Simulation summary

Compound & Symmetry & System & Theory & Remark & Result \\
\hline
cubic Ba1 Ga1 H5 & F$\bar{4}$3m & - & HSE06 & - & calculated E$_{g}$ (direct) 3.721 eV \\
tetragonal As2 Cd1 Li2 Mg1 & P$\bar{4}$m2 & - & r2SCAN & - & cell volume per atom 20.1 Å^3/atom \\
BaSrNi2Si2 & P4mm & on the lattice of BaCaNi2Si2 & r2SCAN & - & DOS within ~0.2 eV of E$_{F}$ 0.640 states/eV per atom \\
Sn4HfS4Se6 & P3m1 & - & PET-OMAD-S+D3(BJ) (machine-learned potential) & without LO-TO splitting & highest phonon wavenumber at q = 0 (without LO–TO splitting) 326 cm-1 \\